Formula	Symmetry	Case	Theory	Formation enthalpy [eV per atom]	experiment
AsKMn4Se3	#12	-	r²SCAN+rVV10	-0.88	-
Cs2Tl5SbF10	P4mm	-	r²SCAN+rVV10	-2.27	-
BiHfPt	#216	-	GGA-PBE	-0.45	-
GeK2Mn4Te3	#38	-	r²SCAN+rVV10	-0.62	-
NaPt2Se3	R-3m	-	r²SCAN	-0.67	-
CoPt2SnSe8	C2/m	no spin	r²SCAN+rVV10	-0.40	-
InI	Pm-3m	-	r²SCAN+rVV10	-0.46	InI (Cmcm): formation enthalpy -116.3 kJ/mol (298 K)
F6GdK3	#14	-	r²SCAN+rVV10	-3.55	-
PVZr	#62	-	GGA-PBEsol	-1.21	-
copper indium diselenide (CuInSe2)	#92	-	r²SCAN	-0.50	CuInSe2 (I-42d): formation enthalpy -200 kJ/mol
Ba2F3O3V	#8	-	GGA-PBEsol	-3.25	-
Sc3Ni4Al2Si2	Immm	-	GGA-PBE	-0.70	-
Ba5O4S	#87	-	r²SCAN+rVV10	-2.67	-
Cl6CsInSr2	#146	-	r²SCAN+rVV10	-2.38	-
potassium chromium trifluoride (KCrF3)	#152	-	r²SCAN+U	-2.87	-
Hf2Zr	#191	-	r²SCAN	0.07	-